First-principles data

When MgMn3SeTe3 (Amm2, #38) is calculated with DFT-HSE06 (remark: not the ground state), the maximum site-projected spin moment is 4.568 μ_B.
When C2H12B2N2 (P2_1/c, #14) is calculated with evGW0@r²SCAN, the calculated Eg (direct) is 9.622 eV.
When U2Nb (P6/mmm, #191) is calculated with DFT-PBEsol, the lowest zone-centre optic mode frequency (negative when imaginary) is 108.6 1/cm.
We ran HSE06+D3 on C6H10N2O4 (Ibam, #72) (at 8 GPa) and found that its calculated Eg (direct) is 2.337 eV.
We ran DFT-PBEsol on Ti3TaCo4Ga4 (Pmm2, #25) and found that its mean density of states in a window of roughly ±0.4 eV centred on EF is 1.024 states/eV per atom, its spin polarisation of the electronic states near the Fermi level is -8.48 % and its maximum site-projected spin moment is 0.813 μ_B.
When NbWCN (Pm) is calculated with rev-vdW-DF2, the calculated band gap is 0.00 eV.
We ran B3PW91 on CdBH5 (C2/c, #15) and found that its calculated Eg (direct) is 3.960 eV.
We ran DFT-PBEsol on HfZrSiSe6 (P3m1, #156) and found that its mass density is 6.853 g/cm³, its mean nearest-neighbor separation is 2.644 angstrom, its lattice parameter a is 4.893 angstrom, its unit-cell edge length c is 9.016 angstrom and its mean Si-site bond distance (CN = 6) is 2.752 angstrom.
When Ni4Re (I4/m, #87) is calculated with DFT-r2SCAN, the volume is 11.2 Å3/atom.
We ran DFT-PBEsol on MnGe2 (I4/mmm, #139) and found that its lattice parameter a is 3.201 angstrom, its unit-cell edge length c is 7.863 angstrom, its mass density is 8.254 g/cm³ and its mean nearest-neighbor separation is 2.530 angstrom.
We ran PBE0 on C50H60N4S2 (P-1, #2) (at 4 GPa) and found that its calculated Eg (direct) is 1.773 eV.
When Ge4SnS3Se2 (I4/mmm, #139) (at 1 GPa) is calculated with DFT-r2SCAN, the lattice parameter a is 3.927 angstrom, the unit-cell edge length c is 28.05 angstrom, the mass density is 5.093 g/cm³, the mean nearest-neighbor separation is 2.610 angstrom and the mean Ge-site bond distance (CN = 6) is 2.773 angstrom.